At the r2SCAN+D3(BJ) level, ordered In0.625Ga0.375S (Cm) (remark: doubtful: it includes the strain energy of another functional's geometry) shows an energy of mixing from GaS and InS in the P63/mmc structure of 19.48 meV/atom.